Relaxed structures from a DFT study of Ba on Hf's site next to N on O's site in HfO2 (P21/c)

They can include metastable forms and reference structures, such as a clean host or a free molecule. Learned potentials proposed many of the starting structures, and made any amorphous part.

A periodic cell (BaHf47NO95, charge +3), relaxed in r2SCAN:
144
Lattice="-4.2421 10.3633 -5.2226 4.2421 10.3633 5.2226 11.0983 -5.1817 -5.2226" pbc="T T T"
Hf 7.676 7.611 -8.993
O 6.273 6.474 -7.98
O 6.455 3.712 -7.918
O 6.703 9.104 -7.703
O 3.4 6.897 -7.019
O 8.461 1.902 -6.901
Hf 4.99 2.783 -6.748
Hf 5.138 7.929 -6.717
Hf -0.003 8.001 -6.746
Ba 7.928 4.672 -6.474
O 8.455 7.116 -6.471
Hf 7.295 0.21 -6.302
Hf 2.195 5.395 -6.329
Hf 2.217 10.572 -6.337
Hf 7.312 10.584 -6.297
O 9.059 -0.81 -6.072
O 3.919 9.493 -6.06
O 3.879 4.3 -6.016
O -1.223 9.467 -5.952
O 9.097 9.538 -6.027
O 10.862 -3.843 -5.357
O 5.718 11.743 -5.355
O 5.712 1.276 -5.35
O 10.923 1.265 -5.349
O 0.632 6.515 -5.345
O 10.813 6.524 -5.318
N 8.028 7.222 -5.302
O 0.615 11.682 -5.328
O 10.864 11.714 -5.326
O 5.721 6.595 -5.17
O 6.104 3.717 -5.093
O 1.136 9.033 -5.137
O 6.193 9.141 -5.084
O 8.359 6.299 -4.487
O 8.044 0.876 -4.4
O 2.934 6.029 -4.413
O 2.915 11.232 -4.437
O 8.06 11.27 -4.434
O -2.208 11.232 -4.283
Hf 4.68 4.969 -4.153
Hf 9.736 -0.216 -4.126
Hf -0.443 10.168 -4.143
Hf 4.618 10.183 -4.15
Hf 9.747 10.153 -4.116
Hf 9.763 15.328 -4.114
Hf 10.036 4.956 -3.932
Hf 1.83 7.566 -3.762
Hf 12.03 2.288 -3.699
Hf 6.829 2.361 -3.71
Hf 12.019 7.591 -3.659
Hf 1.78 12.738 -3.727
Hf 11.944 12.718 -3.739
Hf 6.832 12.752 -3.711
O 8.576 3.641 -3.621
Hf 6.693 7.714 -3.582
O 8.625 -1.738 -3.426
O 3.466 3.475 -3.38
O 3.509 8.626 -3.423
O 8.535 8.712 -3.355
O 3.48 13.806 -3.45
O 8.439 13.9 -3.401
O -1.627 13.765 -3.303
O -1.708 8.758 -3.234
O 0.229 6.392 -2.776
O 5.306 1.258 -2.725
O 10.401 1.275 -2.743
O 10.471 11.549 -2.721
O 0.15 11.64 -2.689
O 5.258 11.619 -2.722
O 5.306 16.816 -2.719
O 5.244 6.445 -2.639
O 10.448 6.443 -2.645
O 5.798 -1.248 -2.515
O 0.692 3.92 -2.506
O 5.807 3.934 -2.5
O 10.981 3.905 -2.491
O 0.703 9.093 -2.548
O 5.739 9.123 -2.456
O 10.899 9.065 -2.491
O 0.76 14.335 -2.498
O 5.757 14.295 -2.508
O 7.624 6.856 -1.872
O 2.506 1.702 -1.774
O 12.729 1.711 -1.832
O 7.631 1.768 -1.826
O 2.445 6.919 -1.777
O 12.742 6.928 -1.781
O 7.576 12.033 -1.83
O 2.461 12.105 -1.79
O 2.51 17.299 -1.791
Hf -0.699 7.73 -1.666
Hf -0.882 2.805 -1.534
Hf 4.236 2.789 -1.531
Hf 9.334 2.808 -1.513
Hf 4.169 7.965 -1.466
Hf 9.31 8.002 -1.493
Hf 4.225 13.163 -1.537
Hf -0.673 13.3 -1.499
Hf 1.315 0.203 -1.07
Hf 1.394 5.319 -1.086
Hf 6.425 5.397 -1.083
Hf 1.326 10.587 -1.111
Hf 6.401 10.586 -1.051
Hf 1.373 15.827 -1.066
Hf 11.585 5.425 -1.004
O 8.169 4.329 -0.846
O 13.279 4.311 -0.791
O 8.096 9.443 -0.76
O 2.997 9.499 -0.805
O 3.058 14.691 -0.828
O 3.055 4.258 -0.746
O 4.832 6.497 -0.069
O 9.977 6.537 -0.082
O 4.826 11.685 -0.102
O -0.016 9.009 -0.036
O 0.236 3.832 0.097
O 5.367 3.835 0.118
O 10.454 3.871 0.09
O 5.31 9.019 0.129
O 10.48 9.042 0.104
O 0.309 14.241 0.127
O 5.369 14.182 0.094
O 0.267 19.396 0.093
O 2.08 5.977 0.838
O 7.176 6.071 0.8
O 12.305 6.078 0.822
O 1.956 11.144 0.848
O 7.176 11.248 0.803
O 2.118 16.438 0.846
Hf 3.822 15.285 1.034
Hf 3.812 4.946 1.118
Hf 8.891 4.985 1.083
Hf 8.89 10.142 1.084
Hf 3.765 10.158 1.106
Hf 5.995 7.567 1.533
Hf 11.119 7.578 1.541
Hf 6.014 12.735 1.54
O 2.59 8.614 1.775
O 7.698 8.671 1.84
O 2.644 13.788 1.767
O 4.436 6.441 2.524
O 4.424 11.622 2.501
O 4.895 9.122 2.726
Hf 3.352 7.993 3.697

A periodic cell (BaHf47NO95, charge +2, net moment 1 μB), relaxed in r2SCAN:
144
Lattice="-4.2421 10.3633 -5.2226 4.2421 10.3633 5.2226 11.0983 -5.1817 -5.2226" pbc="T T T"
Hf 7.692 7.602 -8.954
O 6.225 6.472 -7.998
O 6.441 3.706 -7.928
O 6.7 9.105 -7.703
O 3.386 6.9 -7.018
O 8.456 1.899 -6.904
O 8.529 7.074 -6.659
Hf 5.146 7.91 -6.714
Hf -0.008 8.001 -6.743
Ba 7.886 4.719 -6.458
Hf 7.299 0.209 -6.304
Hf 2.19 5.396 -6.33
Hf 2.223 10.572 -6.33
Hf 7.312 10.594 -6.309
O 9.069 -0.81 -6.069
O 3.918 9.485 -6.057
O 9.122 9.608 -6.071
O 3.867 4.296 -6.023
O -1.225 9.462 -5.948
O 10.87 -3.841 -5.353
O 5.712 1.268 -5.357
N 8.213 7.352 -5.385
O 5.715 11.743 -5.361
O 10.921 1.276 -5.347
O 11.049 3.85 -5.255
O 0.623 6.516 -5.343
O 10.85 6.525 -5.308
O 0.617 11.683 -5.329
O 10.87 11.728 -5.332
O 5.677 6.585 -5.186
O 6.08 3.704 -5.09
O 1.133 9.032 -5.132
O 6.202 9.137 -5.099
O 8.343 6.29 -4.515
O 8.047 0.873 -4.402
O 2.916 6.02 -4.411
O 2.922 11.233 -4.434
O 8.058 11.279 -4.446
O -2.202 11.232 -4.293
Hf 4.681 4.981 -4.158
Hf 4.631 10.167 -4.153
Hf 9.741 -0.225 -4.124
Hf -0.441 10.169 -4.136
Hf 9.746 10.159 -4.122
Hf 9.756 15.33 -4.118
Hf 9.982 5.011 -3.943
Hf 1.825 7.563 -3.756
Hf 12.016 2.316 -3.703
Hf 6.832 2.36 -3.712
Hf 12.028 7.593 -3.661
Hf 6.765 7.666 -3.669
Hf 1.774 12.74 -3.724
Hf 6.827 12.749 -3.718
Hf 11.943 12.727 -3.738
O 8.565 3.628 -3.605
O 8.616 -1.734 -3.428
O 3.466 3.474 -3.382
O 3.501 8.629 -3.427
O 3.477 13.813 -3.445
O 8.425 13.903 -3.404
O 8.537 8.758 -3.324
O -1.609 13.782 -3.347
O -1.713 8.766 -3.23
O 0.221 6.402 -2.766
O 5.306 1.259 -2.724
O 10.402 1.276 -2.748
O 5.269 6.445 -2.659
O 10.469 11.547 -2.726
O 0.164 11.636 -2.692
O 5.257 11.613 -2.727
O 5.299 16.814 -2.72
O 10.469 6.456 -2.639
O 5.793 -1.248 -2.51
O 0.697 3.927 -2.5
O 5.807 3.933 -2.501
O 10.957 3.924 -2.499
O 0.703 9.09 -2.542
O 5.768 9.1 -2.486
O 10.915 9.067 -2.484
O 0.753 14.334 -2.499
O 5.754 14.293 -2.508
O 7.65 6.839 -1.898
O 2.512 1.702 -1.776
O 12.714 1.743 -1.836
O 7.631 1.763 -1.827
O 2.461 6.914 -1.788
O 12.758 6.926 -1.781
O 7.58 12.02 -1.841
O 2.472 12.1 -1.794
O 2.51 17.287 -1.798
Hf -0.715 7.746 -1.656
Hf -0.87 2.806 -1.525
Hf 4.239 2.796 -1.532
Hf 9.332 2.816 -1.526
Hf 4.196 7.966 -1.493
Hf 9.309 8.011 -1.5
Hf 9.227 13.144 -1.53
Hf 4.224 13.162 -1.537
Hf -0.715 13.292 -1.49
Hf 1.318 0.209 -1.068
Hf 1.396 5.331 -1.08
Hf 6.431 5.405 -1.098
Hf 1.331 10.59 -1.107
Hf 6.403 10.568 -1.07
Hf 1.362 15.818 -1.07
Hf 11.581 5.429 -1.015
O 3.063 4.276 -0.76
O 8.165 4.324 -0.842
O 13.277 4.316 -0.797
O 3.004 9.488 -0.809
O 3.052 14.686 -0.821
O 8.092 9.431 -0.741
O 4.845 6.503 -0.084
O 9.974 6.537 -0.085
O 4.836 11.681 -0.112
O 0.249 3.829 0.114
O 5.371 3.838 0.114
O 10.452 3.871 0.086
O 5.321 9.018 0.118
O 10.48 9.043 0.108
O 0.295 14.243 0.135
O 5.362 14.182 0.096
O 0.267 19.403 0.089
O 2.082 6.002 0.837
O 7.184 6.082 0.788
O 12.296 6.077 0.818
O 1.992 11.165 0.839
O 7.178 11.248 0.795
O 2.114 16.439 0.846
Hf 3.819 15.29 1.04
Hf 3.813 4.949 1.116
Hf 8.891 4.985 1.079
Hf 8.89 10.143 1.087
Hf 3.776 10.159 1.096
Hf 5.997 7.566 1.529
Hf 11.117 7.577 1.541
Hf 6.022 12.736 1.536
O 2.586 8.631 1.772
O 7.692 8.677 1.849
O 2.65 13.796 1.776
O 4.434 6.449 2.516
O 4.432 11.626 2.499
O 4.899 9.124 2.72
Hf 3.35 8.001 3.69

A periodic cell (BaHf47NO95, charge -1), relaxed in r2SCAN:
144
Lattice="-4.2421 10.3633 -5.2226 4.2421 10.3633 5.2226 11.0983 -5.1817 -5.2226" pbc="T T T"
Hf 7.748 7.576 -8.913
O 6.173 6.435 -7.945
O 6.694 3.938 -7.762
O 6.697 9.041 -7.702
O 8.462 1.766 -6.984
O 3.34 6.969 -6.981
O 8.479 6.956 -7.006
Hf 5.08 2.839 -6.802
Hf -0.072 7.962 -6.75
Hf 5.131 7.97 -6.748
Hf 7.331 0.204 -6.337
Hf 2.169 5.404 -6.31
Hf 7.336 5.412 -6.342
Hf 7.377 10.574 -6.304
O 9.054 -0.862 -6.068
O 3.877 4.327 -6.051
O 9.099 4.409 -6.149
O 4.03 9.613 -6.081
Hf 2.17 10.318 -6.075
O -1.186 9.523 -6.036
O 9.087 9.506 -6.049
O 5.748 1.336 -5.426
O 5.732 6.507 -5.353
O 10.855 -3.838 -5.336
O 10.853 1.334 -5.341
O 0.588 6.497 -5.327
O 10.853 6.516 -5.311
O 10.883 11.703 -5.348
O 6.167 3.907 -5.226
O 0.572 11.632 -5.24
O 1.039 8.947 -5.064
O 6.254 8.972 -5.105
O 5.937 11.514 -5.127
O 6.27 14.274 -4.996
O 3.051 11.323 -4.486
O 8.054 0.835 -4.403
O 8.04 6.037 -4.413
O 2.905 6.052 -4.401
O -2.231 11.178 -4.356
O 8.197 11.293 -4.414
Hf 9.779 15.347 -4.164
Hf 9.799 -0.236 -4.144
Hf 9.789 4.94 -4.133
Hf 4.642 5.012 -4.148
Hf 4.756 10.146 -4.081
Hf -0.511 10.154 -4.09
Hf 9.81 10.152 -4.137
Hf 6.87 2.441 -3.971
Hf 11.958 2.389 -3.666
O 8.545 3.432 -3.741
Hf 1.739 7.518 -3.656
Hf 6.902 7.55 -3.711
Hf 11.976 7.529 -3.679
Hf 1.748 12.74 -3.69
Hf 11.987 12.74 -3.715
Hf 6.892 12.754 -3.701
O -1.605 8.562 -3.456
O 3.446 8.671 -3.456
O 3.495 13.805 -3.468
O 8.618 -1.738 -3.427
O 3.477 3.5 -3.405
O 8.621 8.644 -3.44
O -1.6 13.791 -3.443
O 8.622 13.835 -3.438
O 5.153 1.398 -2.881
O 10.553 1.104 -2.762
O 5.265 6.529 -2.755
O 0.184 6.416 -2.705
O 10.364 6.449 -2.705
O 0.179 11.611 -2.683
O 5.29 11.641 -2.669
O 10.447 11.618 -2.742
O 5.294 16.829 -2.714
O 10.971 3.97 -2.596
O 5.793 4.067 -2.58
O 5.745 -1.215 -2.487
O 0.673 3.918 -2.484
O 0.68 9.11 -2.499
O 10.927 9.101 -2.497
O 5.798 9.15 -2.495
O 0.698 14.281 -2.514
O 5.773 14.297 -2.458
N 6.423 1.594 -2.103
O 12.751 1.747 -1.786
O 2.531 1.752 -1.763
O 2.494 6.921 -1.783
O 12.702 6.88 -1.792
O 7.548 7.039 -1.773
O 2.5 12.083 -1.821
O 7.619 12.099 -1.803
O 2.45 17.309 -1.757
Hf -0.914 2.778 -1.533
Hf 4.326 2.827 -1.518
Hf -0.89 7.988 -1.515
Hf 4.217 8.014 -1.537
Hf 9.343 7.984 -1.531
Hf -0.869 13.159 -1.516
Hf 4.227 13.176 -1.52
Ba 8.839 2.474 -1.395
Hf 1.342 0.236 -1.091
Hf 11.475 5.315 -1.09
Hf 1.336 5.386 -1.067
Hf 6.42 5.477 -1.09
Hf 1.315 10.571 -1.078
Hf 6.431 10.613 -1.069
Hf 1.319 15.749 -1.086
O 3.087 4.327 -0.822
O 13.271 4.33 -0.823
O 8.172 4.666 -0.82
O 3.057 9.528 -0.826
O 8.165 9.52 -0.818
O 3.055 14.694 -0.828
O 4.821 6.559 -0.108
O 9.988 6.563 -0.088
O 4.873 11.718 -0.087
O 0.259 3.842 0.113
O 5.397 3.843 0.094
O 0.256 9.016 0.075
O 10.481 9.041 0.112
O 5.361 9.052 0.105
O 0.28 14.192 0.103
O 5.356 14.215 0.134
O 0.251 19.393 0.092
O 2.065 6.026 0.821
O 12.301 6.06 0.831
O 2.062 11.217 0.814
O 7.201 11.248 0.823
O 2.043 16.361 0.846
O 7.096 6.067 0.901
Hf 8.878 10.09 1.046
Hf 3.781 4.971 1.077
Hf 8.875 5.012 1.079
Hf 3.785 10.156 1.092
Hf 3.777 15.311 1.099
Hf 5.947 7.575 1.528
Hf 11.137 7.555 1.522
Hf 6.028 12.766 1.559
O 2.648 8.614 1.777
O 7.704 8.627 1.789
O 2.619 13.775 1.783
O 4.418 6.428 2.504
O 4.447 11.622 2.51
O 4.93 9.131 2.726
Hf 3.355 8.001 3.699

A periodic cell (BaHf95NO191, charge +3), relaxed in r2SCAN:
288
Lattice="11.9696 0 -10.4452 -14.469 -5.1817 -5.2226 -8.4842 10.3633 -10.4452" pbc="T T T"
O -6.59 6.449 -23.58
O -4.29 6.941 -22.658
Hf -7.449 2.541 -22.561
Hf -2.52 8.001 -22.408
Ba -9.923 4.687 -22.17
Hf -5.404 5.398 -22.005
O -13.954 4.321 -21.69
O -6.917 1.267 -21.024
O -7.021 6.516 -20.992
O -1.924 6.504 -21.002
O -6.75 3.823 -20.926
O -11.733 3.721 -20.768
O -1.402 9.027 -20.79
O -4.644 0.811 -20.078
O 0.417 6.046 -20.082
O -9.481 6.275 -20.148
O -4.779 5.954 -20.049
Hf -13.16 4.989 -19.822
Hf -2.97 4.952 -19.799
Hf 2.116 10.147 -19.802
Hf -7.793 4.958 -19.6
Hf -5.803 2.278 -19.377
Hf -11.006 2.361 -19.385
Hf -0.791 7.546 -19.378
O -9.253 3.643 -19.298
Hf -5.795 7.595 -19.323
O -4.158 3.431 -19.118
O -14.352 3.466 -19.081
O -4.096 8.62 -19.111
O 0.822 8.697 -19.082
O -2.317 1.247 -18.394
O -7.442 1.286 -18.425
O -2.36 6.415 -18.389
O 2.84 6.363 -18.403
O 3.074 8.894 -18.377
O -12.578 6.458 -18.311
O -7.383 6.454 -18.316
O -6.931 -1.234 -18.182
O -17.16 3.923 -18.163
O -12.024 3.949 -18.175
O -6.855 3.91 -18.152
O -1.848 3.908 -18.174
O -1.838 9.115 -18.157
O -5.114 1.699 -17.503
O -0.008 1.709 -17.468
O -10.201 1.779 -17.502
O -10.205 6.879 -17.529
O -0.053 6.872 -17.481
O -5.093 6.928 -17.445
O 5.081 7.079 -17.36
Hf -3.416 -2.375 -17.218
Hf -13.613 2.83 -17.198
Hf -8.493 2.799 -17.178
Hf -3.39 2.794 -17.19
Hf 1.713 2.796 -17.19
Hf -8.516 8.017 -17.165
Hf -3.359 7.992 -17.165
Hf 1.614 7.97 -17.199
Hf -11.392 0.234 -16.767
Hf -6.297 0.205 -16.754
Hf -1.178 0.219 -16.76
Hf -16.518 5.381 -16.756
Hf -11.407 5.409 -16.752
Hf 3.915 5.388 -16.76
Hf -6.239 5.429 -16.671
Hf -1.198 5.368 -16.747
O -4.58 -0.861 -16.478
O -9.653 -0.822 -16.507
O -14.784 4.335 -16.477
O -9.65 4.335 -16.52
O -4.553 4.309 -16.47
O 0.533 4.297 -16.479
O -4.557 9.495 -16.478
O -19.938 4.282 -16.402
O -2.744 -3.839 -15.814
O -12.963 1.349 -15.789
O -2.752 1.331 -15.786
O 2.333 1.32 -15.768
O -7.862 1.367 -15.798
O -7.851 6.537 -15.752
O -2.742 6.511 -15.769
O 2.343 6.457 -15.802
O -12.987 6.524 -15.742
O -7.359 -1.315 -15.556
O -2.287 -1.329 -15.571
O -17.594 3.839 -15.568
O -2.251 3.833 -15.556
O 2.874 3.839 -15.575
O -12.469 3.862 -15.559
O -7.361 3.862 -15.56
O -7.373 9.04 -15.553
O -2.25 9.028 -15.545
O -10.651 0.885 -14.878
O -5.559 0.877 -14.867
O -10.653 6.072 -14.874
O 4.678 6.061 -14.858
O -0.457 0.828 -14.84
O 4.649 0.853 -14.832
O -15.795 6.012 -14.823
O -0.439 6.034 -14.85
O -5.527 6.06 -14.828
O -0.473 -4.314 -14.727
Hf -8.943 -0.207 -14.581
Hf -3.858 -0.201 -14.569
Hf 1.265 -0.224 -14.576
Hf -19.163 4.977 -14.586
Hf -14.034 4.974 -14.574
Hf -8.945 4.979 -14.586
Hf -3.797 4.962 -14.562
Hf 1.281 4.959 -14.59
Hf 6.385 4.956 -14.598
Hf -3.816 10.148 -14.573
Hf -1.697 -2.743 -14.231
Hf -16.878 2.371 -14.201
Hf -11.838 2.379 -14.152
Hf 3.492 2.382 -14.151
Hf -6.708 -2.786 -14.128
Hf -6.723 2.392 -14.137
Hf -1.602 2.368 -14.141
Hf -11.848 7.567 -14.135
Hf -6.732 7.575 -14.124
Hf -1.59 7.564 -14.135
O -10.104 -1.712 -13.874
O -4.977 -1.722 -13.85
O -15.197 3.431 -13.888
O 0.125 3.43 -13.884
O 5.237 3.447 -13.899
O -10.115 3.466 -13.883
O -4.994 3.459 -13.874
O -10.123 8.651 -13.856
O 0.103 -1.781 -13.752
O -5.012 8.657 -13.842
O -20.428 3.567 -13.688
O -3.087 -3.888 -13.215
O -3.181 1.247 -13.162
O -13.413 1.254 -13.171
O -8.295 1.264 -13.18
O 1.933 1.257 -13.163
O 7.033 1.269 -13.163
O -13.422 6.442 -13.151
O -8.301 6.442 -13.16
O -3.175 6.438 -13.162
O 1.942 6.449 -13.178
O -12.899 -1.259 -12.953
O 2.495 -1.211 -12.953
O -18.015 3.902 -12.99
O -2.678 3.922 -12.955
O 2.428 3.941 -12.958
O -7.8 -1.251 -12.945
O -2.645 -1.269 -12.92
O -12.921 3.926 -12.942
O -7.802 3.934 -12.949
O -7.802 9.118 -12.946
O -11.097 1.722 -12.26
O -5.98 1.724 -12.253
O 9.343 1.729 -12.253
O -5.949 -3.468 -12.242
O -16.241 1.726 -12.249
O -0.87 1.741 -12.239
O 4.243 1.789 -12.235
O -11.108 6.907 -12.244
O -5.991 6.907 -12.232
O -0.865 6.922 -12.232
Hf -9.368 -2.37 -11.963
Hf -14.484 2.788 -11.971
Hf -9.382 2.806 -11.978
Hf -4.254 2.797 -11.982
Hf 0.863 2.812 -11.974
Hf 5.98 2.828 -11.971
Hf -9.392 7.995 -11.978
Hf -4.26 7.978 -11.968
Hf -4.222 -2.419 -11.931
Hf 1.077 -2.241 -11.947
O -0.898 -3.234 -11.672
Hf -7.164 -4.951 -11.525
Hf -17.309 0.121 -11.536
Hf -12.261 0.212 -11.539
Hf -7.162 0.214 -11.543
Hf -2.033 0.231 -11.523
Hf 8.168 0.226 -11.531
Hf 3.121 0.29 -11.518
Hf -12.284 5.4 -11.53
Hf -7.171 5.395 -11.541
Hf -2.029 5.393 -11.547
O -15.616 -0.893 -11.255
O -10.546 -0.867 -11.255
O -5.45 -0.879 -11.26
O -0.236 -0.814 -11.252
O 4.809 -0.826 -11.276
O -15.697 4.303 -11.273
O -10.568 4.307 -11.263
O -5.445 4.308 -11.271
O -0.301 4.324 -11.272
O -10.56 9.504 -11.249
O -8.738 -3.841 -10.55
O -13.85 1.319 -10.564
O -8.749 1.34 -10.562
O -3.614 1.36 -10.555
O 6.607 1.354 -10.553
O -8.742 6.51 -10.564
O -3.602 6.509 -10.567
N -1.324 -3.15 -10.504
O 1.52 1.36 -10.541
O -3.626 -3.767 -10.397
O -3.111 3.844 -10.355
O -8.232 9.025 -10.364
O -13.323 -1.357 -10.334
O -8.238 -1.332 -10.327
O 2.064 -1.312 -10.323
O -3.165 -1.228 -10.308
O -13.383 3.837 -10.336
O -8.246 3.856 -10.337
O 2.019 3.867 -10.347
O -6.43 -4.313 -9.616
O -11.542 0.859 -9.636
O -6.45 0.88 -9.645
O -1.287 0.878 -9.637
O 3.832 0.88 -9.622
O 8.914 0.892 -9.643
O -1.287 6.025 -9.643
O -6.393 6.06 -9.61
Hf -9.814 -0.221 -9.355
Hf -4.753 -0.173 -9.37
Hf 5.555 -0.194 -9.353
Hf -9.839 4.938 -9.363
Hf -4.698 4.906 -9.412
Hf 0.441 4.957 -9.368
Hf -14.871 -0.247 -9.346
Hf 0.425 -0.188 -9.345
Hf -7.658 7.52 -8.98
Hf -12.698 -2.824 -8.912
Hf -7.596 -2.801 -8.915
Hf -12.717 2.361 -8.929
Hf -7.628 2.381 -8.924
Hf -2.469 2.374 -8.925
Hf 2.647 2.394 -8.918
Hf -2.653 -2.633 -8.804
O -16.098 -1.731 -8.657
O -5.876 3.437 -8.663
O -0.743 3.454 -8.65
O -10.993 -1.724 -8.621
O -5.872 -1.722 -8.623
O -0.793 -1.655 -8.591
O -11.006 3.445 -8.642
O -4.02 6.385 -7.999
O -9.172 -3.93 -7.936
O -9.183 1.25 -7.943
O -4.056 1.27 -7.94
O 1.077 1.256 -7.94
O 6.192 1.27 -7.939
O -13.782 -1.263 -7.718
O -8.682 -1.253 -7.712
O 1.556 -1.266 -7.722
O -3.605 -1.222 -7.686
O -8.685 3.895 -7.721
O -3.554 3.913 -7.742
O -11.964 -3.484 -6.995
O -6.896 -3.429 -6.978
O -6.875 1.737 -7.012
O -1.729 1.72 -7.025
O 3.38 1.731 -7.023
Hf -5.147 2.8 -6.761
Hf 0.015 2.778 -6.757
Hf -10.247 -2.384 -6.741
Hf -5.189 -2.372 -6.696
Hf -13.161 -4.978 -6.297
Hf -8.05 0.221 -6.304
Hf 2.217 0.218 -6.302
Hf -2.926 0.251 -6.283
O -6.287 4.373 -6.08
O -11.455 -0.907 -5.989
O -1.23 -0.882 -6.005
O -6.33 -0.84 -6.018
O -9.615 -3.865 -5.315
O -4.508 1.337 -5.327
O 0.628 1.322 -5.334
O -9.127 -1.35 -5.104
O -4.015 -1.325 -5.097
O -3.993 3.828 -5.129
O -2.181 0.88 -4.41
O 2.945 0.865 -4.41
Hf -5.582 -0.204 -4.125
Hf -0.456 -0.208 -4.129
Hf -8.441 -2.815 -3.723
Hf -3.365 2.376 -3.702
O -6.733 -1.756 -3.439
O 0.189 1.257 -2.725
O -4.444 -1.246 -2.494
